According to r2SCAN, a Zn atom (bonded to 4 O; 3.87 Å from the defect) at an O vacancy (charge 0; the missing O was bonded to 4 In; nearest metals In at 1.4 Å, In at 2.0 Å, In at 2.4 Å, In at 2.5 Å and Zn at 3.3 Å) in amorphous In-Zn oxide (In:Zn = 1:1) (remark: such values missed their lab check; a learned potential made the glass) has a QCC C_Q for Zn-67 of 20.1 MHz and an EFG asymmetry parameter η of 0.84.
At the HSE06 on r²SCAN geometries level, a Zn atom (bonded to 4 O; 2.56 Å from the defect) at interstitial H (charge +1; as a hydroxyl; nearest metals In at 2.4 Å, Zn at 2.6 Å, In at 2.6 Å, In at 2.9 Å and Ga at 3.0 Å) in a-In–Ga–Zn–O with cation ratio In:Ga:Zn = 3:1:1 (remark: such values missed their lab check; a learned potential made the glass) shows a QCC C_Q for Zn-67 of -16.0 MHz.
According to HSE06 on r²SCAN geometries, a Zn atom (bonded to 4 O; 3.82 Å from the defect) at an O vacancy (charge 0; the missing O was bonded to 1 In, 1 Ga and 1 Zn; nearest metals Zn at 1.5 Å, Ga at 1.7 Å, In at 2.5 Å, In at 3.1 Å and Ga at 3.4 Å) in a-In–Ga–Zn–O with cation ratio In:Ga:Zn = 3:2:1 (remark: such values missed their lab check; a learned potential made the glass) has a QCC C_Q for Zn-67 of -23.9 MHz.
According to HSE06 on r²SCAN geometries, a Zn atom (bonded to 5 O; 3.08 Å from the defect) at an O vacancy holding one H (charge -1; as H on metal; the missing O was bonded to 4 In; nearest metals In at 2.0 Å, In at 2.2 Å, In at 2.3 Å, In at 2.6 Å and Zn at 3.5 Å) in amorphous ternary oxide containing indium and zinc in a mole ratio of 2 to 1 (remark: such values missed their lab check; a learned potential made the glass; it may ionize in a larger cell; metals trap two of the electrons, and in HSE06 such forms are almost never as stable as charge +1) has a QCC C_Q for Zn-67 of 23.0 MHz.
According to r2SCAN, a Zn atom (with a share of the trapped electrons; neighbours O at 1.91 and 1.96 Å; nearest metal Ga at 2.32 Å; 1.83 Å from the defect) at an O vacancy holding one H (charge -1; as H on metal; the missing O was bonded to 2 Ga and 1 Zn; nearest metals Ga at 1.4 Å, Zn at 1.8 Å, Ga at 2.2 Å, Ga at 3.1 Å and Ga at 3.2 Å) in amorphous ternary oxide containing gallium and zinc in a mole ratio of 2 to 1 (remark: such values missed their lab check; a learned potential made the glass; metals trap two of the electrons) has a QCC C_Q for Zn-67 of 44.6 MHz and an EFG asymmetry parameter η of 0.52.
According to HSE06 on r²SCAN geometries, a Zn atom (bonded to 3 O; to 4 O without the defect; 2.00 Å from the defect) at an O vacancy (charge 0; the missing O was bonded to 2 Ga and 1 Zn; nearest metals Ga at 1.5 Å, Ga at 1.7 Å, Zn at 2.0 Å, Zn at 3.5 Å and Ga at 3.6 Å) in a-In–Ga–Zn–O with cation ratio In:Ga:Zn = 1:1:2 (remark: such values missed their lab check; a learned potential made the glass) has a QCC C_Q for Zn-67 of 26.6 MHz.
According to HSE06 on r²SCAN geometries, a Zn atom (bonded to 4 O; 3.92 Å from the defect) at an O vacancy (charge +2; the missing O was bonded to 4 Zn; nearest metals Zn at 1.9 Å, Zn at 2.0 Å, Zn at 2.3 Å, Zn at 2.4 Å and Ga at 2.9 Å) in amorphous Ga-Zn oxide (Ga:Zn = 1:5) (remark: such values missed their lab check; a learned potential made the glass; the sign means little, as η is near 1) has a QCC C_Q for Zn-67 of -14.0 MHz.
At the LAK on r²SCAN geometries level, a Zn atom (bonded to 4 O at 1.97 to 2.05 Å) in a-In–Ga–Zn–O with cation ratio In:Ga:Zn = 2:1:3 (no defects, quench #5) (remark: such values missed their lab check; a learned potential made the glass) shows a QCC C_Q for Zn-67 of -10.8 MHz.
At the LAK on r²SCAN geometries level, a Zn atom (bonded to 4 O; 3.58 Å from the defect) at interstitial H (charge -1; as H on metal; nearest metals Ga at 1.6 Å, Ga at 2.0 Å, Ga at 2.9 Å, In at 3.0 Å and Zn at 3.3 Å) in amorphous In-Ga-Zn oxide (In:Ga:Zn = 1:3:6) (remark: such values missed their lab check; a learned potential made the glass; usually not the lowest form at this charge) shows a QCC C_Q for Zn-67 of 9.3 MHz.
According to HSE06 on r²SCAN geometries, a Zn atom (bonded to 4 O; 2.98 Å from the defect) at interstitial H (charge +1; as a hydroxyl; nearest metals Zn at 2.3 Å, Zn at 2.4 Å, Ga at 2.5 Å, Zn at 2.8 Å and Zn at 3.0 Å) in amorphous Ga-Zn oxide (Ga:Zn = 1:2) (remark: such values missed their lab check; a learned potential made the glass; the sign means little, as η is near 1) has a QCC C_Q for Zn-67 of 26.6 MHz.
According to r2SCAN, a Zn atom (bonded to 5 O; to 4 O without the defect; 3.91 Å from the defect) at interstitial H (charge -1; as H on metal; nearest metals Ga at 1.7 Å, In at 1.8 Å, Zn at 3.0 Å, In at 3.0 Å and Zn at 3.1 Å) in a-In–Ga–Zn–O with cation ratio In:Ga:Zn = 2:1:2 (remark: such values missed their lab check; a learned potential made the glass; usually not the lowest form at this charge; includes a lasting rearrangement of the glass) has a QCC C_Q for Zn-67 of -26.8 MHz and an EFG asymmetry parameter η of 0.85.
According to LAK on r²SCAN geometries, a Zn atom (bonded to 4 O; to 5 O without the defect; 3.47 Å from the defect) at interstitial H (charge -1; as a hydroxyl; nearest metals Zn at 2.3 Å, Zn at 2.4 Å, In at 2.8 Å, Zn at 3.0 Å and In at 3.0 Å) in amorphous ternary oxide containing indium and zinc in a mole ratio of 1 to 2 (remark: such values missed their lab check; a learned potential made the glass; it may ionize in a larger cell; metals trap two of the electrons, and in HSE06 such forms are almost never as stable as charge +1; the sign means little, as η is near 1) has a QCC C_Q for Zn-67 of 21.1 MHz.
According to HSE06 on r²SCAN geometries, a Zn atom (bonded to 4 O; 3.16 Å from the defect) at an O vacancy with one H 4.4 Å away (charge +1; as H on metal; the missing O was bonded to 2 Ga and 1 Zn; the metals nearest to the vacant site are Ga at 1.8 Å, Ga at 2.0 Å, Zn at 2.7 Å, Zn at 2.9 Å and Zn at 3.2 Å) in a-InGaZnO₄ (cooling rate 3 K/ps) (remark: such values missed their lab check; a learned potential made the glass) has a QCC C_Q for Zn-67 of -19.5 MHz.
At the LAK on r²SCAN geometries level, a Zn atom (bonded to 5 O; 2.81 Å from the defect) at interstitial H (charge +1; as a hydroxyl; nearest metals Zn at 2.3 Å, Zn at 2.4 Å, Zn at 2.5 Å, Zn at 2.5 Å and Zn at 2.8 Å) in amorphous ternary oxide containing indium and zinc in a mole ratio of 1 to 5 (remark: such values missed their lab check; a learned potential made the glass) shows a QCC C_Q for Zn-67 of 17.0 MHz.
According to r2SCAN, a Zn atom (bonded to 4 O; 3.61 Å from the defect) at an O vacancy (charge 0; the missing O was bonded to 1 Ga and 3 Zn; nearest metals Zn at 1.6 Å, Ga at 1.6 Å, Zn at 1.8 Å, Ga at 3.0 Å and Zn at 3.0 Å) in amorphous ternary oxide containing gallium and zinc in a mole ratio of 1 to 1 (remark: such values missed their lab check; a learned potential made the glass; the sign means little, as η is near 1) has a QCC C_Q for Zn-67 of -12.0 MHz and an EFG asymmetry parameter η of 0.94.
According to HSE06 on r²SCAN geometries, a Zn atom (bonded to 5 O; 3.92 Å from the defect) at an O vacancy (charge +2; the missing O was bonded to 2 In and 1 Zn; nearest metals Zn at 2.2 Å, In at 2.6 Å, In at 2.6 Å, Zn at 2.9 Å and In at 3.1 Å) in a-In–Ga–Zn–O with cation ratio In:Ga:Zn = 3:1:2 (remark: such values missed their lab check; a learned potential made the glass) has a QCC C_Q for Zn-67 of 16.2 MHz.